Calculated properties

When an N atom (bonded to 2 C and Zr, and to Hf of the surface; N-C 1.46 to 1.48 Å, N-Zr 2.37 Å, N-surface Hf 2.37 Å) of intact adsorbed ZrCp(NMe2)3 on bare m-HfO₂(1̄11) surface (coverage 0.76 per nm²) is calculated with r2SCAN+rVV10, the z − z(top heavy atom of the adsorbate-free surface) is 1.1 Å.
We ran r2SCAN ΔSCF on r2SCAN+rVV10 geometries on a surface O atom (bonded to Si, and to Cu of the adsorbate; 0.2 Å below the adsorbate-free surface's top heavy atom) beside the adsorbed product of the step O-H* + Cu(hfac)2 → O-Cu(hfac)* + Hhfac on (101) face of alpha-cristobalite SiO₂ carrying 4.9 hydroxyls per square nanometre as single silanols (coverage 0.61 per nm²) (remark: its lab check passed, but had no case like this; the product may have lower forms) and found that its O 1s binding energy (referenced to the vacuum level of the adsorbate-free surface, calibrated to one measured line) is 536.35 eV, its E_B(O 1s) − E_B(substrate O 1s) is -1.62 eV, its O 1s core-level shift excluding final-state screening, relative to the same line of the substrate is -0.64 eV and its final-state relaxation term in BE(O 1s) − BE(substrate O 1s) is -0.98 eV.